{"formula": "interface between amorphous Ga0.8Zr0.2O1.6 and GaN", "xc": "r2SCAN with hybrid band edges", "remark": "a learned potential made the glass", "hole tunneling barrier [eV]": 1.277}
{"formula": "substitutional Mg on the Ga site at the Pt(311)/GaN(10-10) interface", "case": "2.02×10¹⁴ per cm²", "xc": "r2SCAN", "remark": "an idealized interface; this method failed its lab check on Si and Ge", "substitutional impurity energy on the gallium site in the bulk region of GaN, referenced to the principal interface site [eV]": 1.33, "energy change on moving the dopant from the main interface site to the Ga site in the sixth atomic layer on the GaN side [eV]": 1.16, "energy relative to the main interface site (Ga site, third atomic layer of GaN) [eV]": 0.76, "energy for Ga-site substitution in the second GaN atomic layer with respect to the main interfacial site [eV]": 0.37, "ΔE vs. main interface site (Ga site, GaN atomic layer 1) [eV]": 0.00}
{"formula": "interface between amorphous Ba2Lu2O5 and GaN", "xc": "r2SCAN with hybrid band edges", "remark": "a learned potential made the glass; this method failed a lab check: barrier for electrons", "electron tunneling barrier [eV]": 1.771}
{"formula": "tetragonal InGaP2 (100) [zincblende (110)] with a NaCl-type TbTe (100) overlayer", "xc": "r2SCAN+rVV10", "d_min (film–substrate) [Å]": 2.68, "interface dipole (ID) [eV]": -1.21}